1. SrThBr6 [R-3], -1% biaxial strain in the (0001) plane: r²SCAN (remark: without LO-TO splitting) top zone-centre optical mode 187 cm^-1